Compound	System	Functional	Single-atom spring constant k_max along the stiffest direction with all other atoms clamped [eV/Å²]	Intermediate principal value of the onsite force-constant tensor Φii (all other atoms clamped) [eV/Å²]	Smallest eigenvalue of the on-site force-constant matrix with all other atoms held fixed [eV/Å²]	EZP(H) − EZP(D) in the harmonic approximation [meV]
indium phosphide (InP)	H_{i}–Se_{P} complex, charge 0, C3v symmetry, atom: the defect's H, with 1 In as neighbours	r2SCAN	6.49	1.79	1.77	49